{"compound": "hexagonal Gd3MnAlS7", "space_group": "No. 173", "method": "r2SCAN and HSE06", "max. longitudinal piezo coefficient e [C m⁻²]": 1.21, "maximum d_33 over all directions [pC/N]": 17.6, "maximum shear piezoelectric charge constant [pC/N]": 17.4, "magnitude of the hydrostatic piezoelectric coefficient d_h [pC/N]": 7.7, "maximum longitudinal piezoelectric voltage coefficient g_33* [mV m/N]": 103, "(k_t²)_max [%]": 9.4}
{"compound": "tetragonal SrBi2O4", "space_group": "No. 80", "method": "r²SCAN", "max. longitudinal piezo coefficient e [C m⁻²]": 0.90, "maximum d_33 over all directions [pC/N]": 11.7, "maximum shear piezoelectric charge constant [pC/N]": 42.1, "magnitude of the hydrostatic piezoelectric coefficient d_h [pC/N]": 4.3, "maximum longitudinal piezoelectric voltage coefficient g_33* [mV m/N]": 75.2, "(k_t²)_max [%]": 5.1}
{"compound": "monoclinic HfSnSi2O7", "space_group": "No. 5", "method": "r²SCAN", "max. longitudinal piezo coefficient e [C m⁻²]": 1.71, "maximum d_33 over all directions [pC/N]": 20.5, "maximum shear piezoelectric charge constant [pC/N]": 52.6, "magnitude of the hydrostatic piezoelectric coefficient d_h [pC/N]": 0.7, "maximum longitudinal piezoelectric voltage coefficient g_33* [mV m/N]": 53.8, "(k_t²)_max [%]": 4.3}
{"compound": "triclinic ZnIn2SeS3", "space_group": "No. 1", "method": "r2SCAN+rVV10 and r2SCAN", "max. longitudinal piezo coefficient e [C m⁻²]": 0.37, "maximum d_33 over all directions [pC/N]": 5.6, "maximum shear piezoelectric charge constant [pC/N]": 10.4, "magnitude of the hydrostatic piezoelectric coefficient d_h [pC/N]": 0.2, "maximum longitudinal piezoelectric voltage coefficient g_33* [mV m/N]": 67.8, "(k_t²)_max [%]": 1.9}
{"compound": "Co2ScSnO6", "space_group": "R3", "method": "r2SCAN+U and HSE06", "max. longitudinal piezo coefficient e [C m⁻²]": 1.05, "maximum d_33 over all directions [pC/N]": 4.3, "maximum shear piezoelectric charge constant [pC/N]": 4.8, "magnitude of the hydrostatic piezoelectric coefficient d_h [pC/N]": 3.8, "maximum longitudinal piezoelectric voltage coefficient g_33* [mV m/N]": 33.6, "(k_t²)_max [%]": 3.3}
{"compound": "monoclinic MgCd2Te3", "space_group": "No. 9", "method": "r2SCAN+rVV10 and r2SCAN", "max. longitudinal piezo coefficient e [C m⁻²]": 0.13, "maximum d_33 over all directions [pC/N]": 3.5, "maximum shear piezoelectric charge constant [pC/N]": 6.2, "magnitude of the hydrostatic piezoelectric coefficient d_h [pC/N]": 0.0, "maximum longitudinal piezoelectric voltage coefficient g_33* [mV m/N]": 43.2, "(k_t²)_max [%]": 0.3}
{"compound": "Mg3InGaO6", "space_group": "R3m", "method": "r²SCAN", "max. longitudinal piezo coefficient e [C m⁻²]": 0.54, "maximum d_33 over all directions [pC/N]": 3.3, "maximum shear piezoelectric charge constant [pC/N]": 4.2, "magnitude of the hydrostatic piezoelectric coefficient d_h [pC/N]": 1.0, "maximum longitudinal piezoelectric voltage coefficient g_33* [mV m/N]": 38.7, "(k_t²)_max [%]": 1.5}
{"compound": "monoclinic ZrV2Se4", "space_group": "No. 8", "method": "r2SCAN and PBEsol+U", "max. longitudinal piezo coefficient e [C m⁻²]": 0.53, "maximum d_33 over all directions [pC/N]": 5.3, "maximum shear piezoelectric charge constant [pC/N]": 7.0, "magnitude of the hydrostatic piezoelectric coefficient d_h [pC/N]": 0.6, "maximum longitudinal piezoelectric voltage coefficient g_33* [mV m/N]": 32.6, "(k_t²)_max [%]": 1.3}
{"compound": "rhombohedral MgAl2TiO6", "space_group": "No. 146", "method": "r²SCAN", "max. longitudinal piezo coefficient e [C m⁻²]": 0.73, "maximum d_33 over all directions [pC/N]": 3.0, "maximum shear piezoelectric charge constant [pC/N]": 6.2, "magnitude of the hydrostatic piezoelectric coefficient d_h [pC/N]": 1.6, "maximum longitudinal piezoelectric voltage coefficient g_33* [mV m/N]": 23.6, "(k_t²)_max [%]": 1.1}
{"compound": "tetragonal K2VO(P2O7)", "space_group": "No. 100", "method": "r2SCAN+U and HSE06", "max. longitudinal piezo coefficient e [C m⁻²]": 0.25, "maximum d_33 over all directions [pC/N]": 6.3, "maximum shear piezoelectric charge constant [pC/N]": 12.1, "magnitude of the hydrostatic piezoelectric coefficient d_h [pC/N]": 4.5, "maximum longitudinal piezoelectric voltage coefficient g_33* [mV m/N]": 137, "(k_t²)_max [%]": 3.0}
{"compound": "MgCd4Te5", "space_group": "R3m", "method": "r2SCAN+rVV10 and r2SCAN", "max. longitudinal piezo coefficient e [C m⁻²]": 0.13, "maximum d_33 over all directions [pC/N]": 3.4, "maximum shear piezoelectric charge constant [pC/N]": 5.6, "magnitude of the hydrostatic piezoelectric coefficient d_h [pC/N]": 0.1, "maximum longitudinal piezoelectric voltage coefficient g_33* [mV m/N]": 39.6, "(k_t²)_max [%]": 0.3}
{"compound": "monoclinic SbP3O9", "space_group": "No. 9", "method": "r²SCAN", "max. longitudinal piezo coefficient e [C m⁻²]": 0.84, "maximum d_33 over all directions [pC/N]": 10.7, "maximum shear piezoelectric charge constant [pC/N]": 17.8, "magnitude of the hydrostatic piezoelectric coefficient d_h [pC/N]": 14.3, "maximum longitudinal piezoelectric voltage coefficient g_33* [mV m/N]": 114, "(k_t²)_max [%]": 8.5}
{"compound": "tetragonal GaOF", "space_group": "No. 92", "method": "r²SCAN", "max. longitudinal piezo coefficient e [C m⁻²]": 0.00, "maximum d_33 over all directions [pC/N]": 0.0, "maximum shear piezoelectric charge constant [pC/N]": 0.8, "magnitude of the hydrostatic piezoelectric coefficient d_h [pC/N]": 0.0, "maximum longitudinal piezoelectric voltage coefficient g_33* [mV m/N]": 0.0, "(k_t²)_max [%]": 0.0}
{"compound": "MgCdS2", "space_group": "Pna21", "method": "r²SCAN", "max. longitudinal piezo coefficient e [C m⁻²]": 0.49, "maximum d_33 over all directions [pC/N]": 10.0, "maximum shear piezoelectric charge constant [pC/N]": 14.3, "magnitude of the hydrostatic piezoelectric coefficient d_h [pC/N]": 0.0, "maximum longitudinal piezoelectric voltage coefficient g_33* [mV m/N]": 130, "(k_t²)_max [%]": 3.6}
{"compound": "BaZrSi3O9", "space_group": "P-6c2", "method": "r²SCAN", "max. longitudinal piezo coefficient e [C m⁻²]": 0.17, "maximum d_33 over all directions [pC/N]": 1.6, "maximum shear piezoelectric charge constant [pC/N]": 3.3, "magnitude of the hydrostatic piezoelectric coefficient d_h [pC/N]": 0.0, "maximum longitudinal piezoelectric voltage coefficient g_33* [mV m/N]": 20.9, "(k_t²)_max [%]": 0.2}
{"compound": "hexagonal BaAgSb", "space_group": "No. 187", "method": "r2SCAN+rVV10 and r2SCAN", "max. longitudinal piezo coefficient e [C m⁻²]": 0.01, "maximum d_33 over all directions [pC/N]": 0.1, "maximum shear piezoelectric charge constant [pC/N]": 0.2, "magnitude of the hydrostatic piezoelectric coefficient d_h [pC/N]": 0.0, "maximum longitudinal piezoelectric voltage coefficient g_33* [mV m/N]": 0.7, "(k_t²)_max [%]": 0.0}
{"compound": "monoclinic ordered In0.75Al0.25N", "space_group": "No. 8", "method": "r²SCAN", "max. longitudinal piezo coefficient e [C m⁻²]": 1.05, "maximum d_33 over all directions [pC/N]": 6.0, "maximum shear piezoelectric charge constant [pC/N]": 9.6, "magnitude of the hydrostatic piezoelectric coefficient d_h [pC/N]": 0.4, "maximum longitudinal piezoelectric voltage coefficient g_33* [mV m/N]": 50.8, "(k_t²)_max [%]": 3.5}
{"compound": "stillwellite-type PrGeBO5", "space_group": "No. 144", "method": "r²SCAN", "max. longitudinal piezo coefficient e [C m⁻²]": 0.28, "maximum d_33 over all directions [pC/N]": 2.1, "maximum shear piezoelectric charge constant [pC/N]": 4.4, "magnitude of the hydrostatic piezoelectric coefficient d_h [pC/N]": 0.6, "maximum longitudinal piezoelectric voltage coefficient g_33* [mV m/N]": 23.1, "(k_t²)_max [%]": 0.4}
{"compound": "monoclinic Ti3O3N2", "space_group": "No. 8", "method": "r²SCAN", "max. longitudinal piezo coefficient e [C m⁻²]": 1.34, "maximum d_33 over all directions [pC/N]": 4.4, "maximum shear piezoelectric charge constant [pC/N]": 5.0, "magnitude of the hydrostatic piezoelectric coefficient d_h [pC/N]": 4.3, "maximum longitudinal piezoelectric voltage coefficient g_33* [mV m/N]": 10.8, "(k_t²)_max [%]": 1.4}
{"compound": "Zn4Se3S", "space_group": "P-43m", "method": "r²SCAN", "max. longitudinal piezo coefficient e [C m⁻²]": 0.03, "maximum d_33 over all directions [pC/N]": 0.4, "maximum shear piezoelectric charge constant [pC/N]": 0.6, "magnitude of the hydrostatic piezoelectric coefficient d_h [pC/N]": 0.0, "maximum longitudinal piezoelectric voltage coefficient g_33* [mV m/N]": 4.5, "(k_t²)_max [%]": 0.0}
{"compound": "SnGeTe2", "space_group": "R3m", "method": "r2SCAN+rVV10 and r2SCAN", "max. longitudinal piezo coefficient e [C m⁻²]": 1.46, "maximum d_33 over all directions [pC/N]": 63.9, "maximum shear piezoelectric charge constant [pC/N]": 70.5, "magnitude of the hydrostatic piezoelectric coefficient d_h [pC/N]": 39.1, "maximum longitudinal piezoelectric voltage coefficient g_33* [mV m/N]": 213, "(k_t²)_max [%]": 26.7}
{"compound": "TiPtSi", "space_group": "F-43m", "method": "r²SCAN", "max. longitudinal piezo coefficient e [C m⁻²]": 0.35, "maximum d_33 over all directions [pC/N]": 1.7, "maximum shear piezoelectric charge constant [pC/N]": 3.0, "magnitude of the hydrostatic piezoelectric coefficient d_h [pC/N]": 0.0, "maximum longitudinal piezoelectric voltage coefficient g_33* [mV m/N]": 9.0, "(k_t²)_max [%]": 0.2}
{"compound": "tetragonal MgInAlO4", "space_group": "No. 91", "method": "r²SCAN", "max. longitudinal piezo coefficient e [C m⁻²]": 0.00, "maximum d_33 over all directions [pC/N]": 0.0, "maximum shear piezoelectric charge constant [pC/N]": 0.1, "magnitude of the hydrostatic piezoelectric coefficient d_h [pC/N]": 0.0, "maximum longitudinal piezoelectric voltage coefficient g_33* [mV m/N]": 0.0, "(k_t²)_max [%]": 0.0}
{"compound": "Mg2HgCdSe4", "space_group": "I-42m", "method": "r2SCAN+rVV10 and r2SCAN", "max. longitudinal piezo coefficient e [C m⁻²]": 0.31, "maximum d_33 over all directions [pC/N]": 7.0, "maximum shear piezoelectric charge constant [pC/N]": 12.6, "magnitude of the hydrostatic piezoelectric coefficient d_h [pC/N]": 0.0, "maximum longitudinal piezoelectric voltage coefficient g_33* [mV m/N]": 75.3, "(k_t²)_max [%]": 1.3}